formula; system; method; remark; length of the shortest aluminum–oxygen bond [Å]; longest Al–O bond length [Å]; minimum Al–F bond distance to the adsorbed species [Å]; distance from Al to its farthest bonded F neighbour in the adsorbate [Å]
amorphous Al2O3 with 7.2 OH per nm²; "surface Al atom (bonded to 2 O, and to 2 F of the adsorbate; 0.5 Å below the adsorbate-free surface's top heavy atom) beside reacted F2 (split into 2 × F (on Al)), coverage 0.90 per nm²"; r²SCAN+rVV10; "one small patch, and a learned potential made the glass; the surface is metastable, as it has a lower form; other products may be lower"; 1.72; 1.85; 1.66; 1.69